formula; space group; case; theory; largest displacement of a host atom [Å]
Ga₂Sr₅Sb; Fmmm, #69; neutral antimony on the gallium site, 32-atom cell; r²SCAN; 0.150
IrNiCuS₄; Imma, #74; neutral copper self-interstitial, 28-atom cell; GGA-PBEsol; 0.238
Al4N2PAs; P3m1; neutral Li interstitial, 32-atom cell; r²SCAN; 0.322
Al8PAs7; R3; neutral P interstitial, 64-atom cell; r²SCAN; 0.752